Computed values

r²SCAN gives monoclinic CoFe$_{4}$ (C2/m) a d$_{NN}$(Fe–Co) of 2.45 Å.
r²SCAN+rVV10 gives orthorhombic AuLa$_{2}$RbS$_{4}$ (Cmcm) a d$_{NN}$(Au–S) of 2.51 Å, a d$_{NN}$(La–S) of 2.87 Å and a d$_{NN}$(Rb–S) of 3.25 Å.
r²SCAN+U gives triclinic NiNb$_{3}$P$_{6}$O$_{24}$ (P1) a d$_{NN}$(P–O) of 1.47 Å, a d$_{NN}$(Ni–O) of 1.90 Å and a d$_{NN}$(Nb–O) of 1.93 Å.
r²SCAN predicts that orthorhombic Ru$_{4}$TiHf$_{3}$ (Pmmm) has a d$_{NN}$(Ti–Ru) of 2.71 Å and a d$_{NN}$(Hf–Ru) of 2.73 Å.
r²SCAN+rVV10 predicts that C12H16O4 (P-1) has a d$_{NN}$(C–H) of 1.09 Å and a d$_{NN}$(C–O) of 1.22 Å.
r²SCAN predicts that YMn9Fe3 (C2/m) has a smallest iron–iron separation d$_{min}$ of 2.39 Å, a d$_{NN}$(Mn–Fe) of 2.39 Å, a smallest manganese–manganese separation d$_{min}$ of 2.54 Å and a d$_{NN}$(Y–Mn) of 3.14 Å.
r²SCAN predicts that tetragonal Zn$_{8}$Hf (I4/mmm) has a smallest zinc–zinc separation d$_{min}$ of 2.61 Å and a d$_{NN}$(Hf–Zn) of 2.82 Å.
r²SCAN+rVV10 gives Tl3Mg2PaTe6 (C2/m) a d$_{NN}$(Mg–Te) of 3.00 Å, a d$_{NN}$(Pa–Te) of 3.00 Å and a d$_{NN}$(Tl–Te) of 3.41 Å.